Simulation summary

A 2D slab of ordered MoS<sub>0.5</sub>Se<sub>1.5</sub> (+0.8% uniaxial strain along the shortest lattice vector) was studied in DFT (r2SCAN) (remark: doubtful), where its ionization potential (IP) equals 5.49 eV.